Calculated properties

Q: What does r²SCAN + SOC give for orthorhombic BaY<sub>2</sub>PdSe<sub>4</sub> (Cmcm)?
A: The valence spin splitting is 0.00 meV, the valence spin splitting coefficient α is 0.00 eV Å, the conduction spin splitting is 0.00 meV and the conduction spin splitting coefficient α is 0.00 eV Å.

Task: estimate the r²SCAN+rVV10 result for monoclinic KPdNpTe<sub>3</sub> (P2<sub>1</sub>/m).
Answer: energy of formation -0.98 eV/atom

Q: What does DFT (r2SCAN) give for hexagonal AcZn<sub>3</sub>N<sub>3</sub> (P6<sub>3</sub>/m)?
A: The hole mass (in the ab plane) is 1.2 m_e and the hole mass (along c) is 0.15 m_e.

Task: estimate the r²SCAN+U+rVV10 result for monoclinic CoOF<sub>3</sub> (C2/m).
Answer: field gradient Vzz (Co) -26.1 ×10²¹ V/m², field gradient's asymmetry (Co) 0.23, quadrupole coupling size (Co) 265 MHz, highest NQR line (Co) 56.5 MHz, field gradient Vzz (O) 13.8 ×10²¹ V/m² and field gradient's asymmetry (O) 0.11

Q: What does DFT (r2SCAN) give for rhombohedral Sc<sub>3</sub>Ru<sub>4</sub>Sn (R-3m)?
A: The reflectance (450 nm) is 44 %, the reflectance (550 nm) is 43 %, the reflectance (633 nm) is 39 % and the reflectance (650 nm) is 37 %.

Q: What does r²SCAN+rVV10 give for hexagonal NaTlTe<sub>2</sub> (P-6m2)?
A: The band centre from the Fermi level (filled shells, Te 5p) is -2.36 eV.

Q: What does DFT (r2SCAN) give for La3Rh2Ir7 (R-3m)?
A: The absorption of a small sphere in water (400 to 700 nm) is 11 μm²/μm³ and the absorption of a small sphere in water (700 to 1350 nm) is 3.1 μm²/μm³.

Q: What does DFT (r2SCAN) give for hexagonal YAg<sub>2</sub>Ga (P6<sub>3</sub>/mmc)?
A: The plasma frequency is 4.78 eV, the rms Fermi velocity is 5.71 ×10⁵ m/s, the resistivity times mean free path is 13.5 ×10⁻¹⁶ Ω m², the lowest plasma frequency is 3.68 eV, the highest plasma frequency is 5.24 eV and the resistivity times mean free path along best axis is 12.1 ×10⁻¹⁶ Ω m².

Q: What does r²SCAN + SOC give for rhombohedral FrSbO<sub>3</sub> (R-3)?
A: The valence spin splitting is 0.00 meV, the valence spin splitting coefficient α is 0.00 eV Å, the conduction spin splitting is 0.00 meV and the conduction spin splitting coefficient α is 0.00 eV Å.

Task: estimate the r²SCAN+rVV10 shifted to the HSE06 gap result for rhombohedral Rb<sub>3</sub>TaPoSe<sub>3</sub> (R3m).
Answer: refractive index at long wavelengths 2.18, electronic permittivity 4.75, refractive index at 589 nm 2.38, birefringence at long wavelengths 0.041, birefringence at 589 nm 0.091 and Abbe number 5.8

Task: estimate the DFT (r2SCAN) result for tetragonal GdMg (P4/mmm).
Answer: log moment slope with log volume 0.09 and hydrostatic bulk modulus 40.6 GPa

Task: estimate the DFT (r2SCAN) result for tetragonal Ca<sub>4</sub>ReN<sub>5</sub> (I4).
Answer: distance to the next valence band 0.00 eV